BiSb3Te6 (space group R-3m) by r2SCAN+rVV10 => ΔE_f -0.17 eV atom⁻¹
AlInP2 (space group I-42d), temperature: 300, bands: hse06, carriers: electrons, doping: 19 by phonons at Γ and the response to a field (r2SCAN+rVV10) => AMSET input static dielectric constant ε_0 10.9, effective energy of the polar optical phonons 45 meV
Dy2Fe12As7 (space group P-6) by DFT (r2SCAN) => compression modulus 108 GPa
NiCoZr2GeSb (space group R3m), (01-15) surface plane, nonmagnetic calculation by DFT (r2SCAN) (remark: may be polar) => surface energy γ 1.94 J/m2